Simulation summary

crystal  symmetry  theory  remark  result
Pb$_{2}$ScHf$_{6}$N$_{6}$  R$\bar{3}$m  DFT (r2SCAN)  -  net magnetic moment 0.00 μB per atom
Cu$_{3}$As(110) slab  I$\bar{4}$3d  RPBE  on (110), next to As and Cu  barrier to splitting adsorbed O2 in RPBE 0.54 eV; transition-state energy for splitting O2 in RPBE -0.20 eV; energy of O2's fragments side by side in RPBE -2.10 eV
Y$_{2}$Cr$_{2}$C$_{3}$  C2/m  DFT (r2SCAN)  -  bulk modulus 131 GPa
ZnUO$_{4}$(100) slab  Cmmm  DFT (r2SCAN)  -  surface energy 0.51 J/m²